Simulation summary

formula  symmetry  theory  remark  result
Ru12Al2Ga  I4/m  DFT-HSE06  doubtful: it includes the strain energy of another functional's geometry  ΔH_mix relative to Ru4Ga (I4/m) and Ru4Al (I4/m) -1.266 meV/atom
monoclinic Ge4Sn2STe5  No. 8  HISS  doubtful: the cells may differ in a second way, such as a distortion that only some of them made, so their differences needn't come from the stated change  direction-averaged hole mass m_h (harmonic mean) 0.321 m_e